First-principles data

With PBE, we obtain for the (010) surface of NaLaGa8 (C2/m, no. 12) (film 4.4 angstroms in thickness) an E_vac − E_F of 4.01 eV.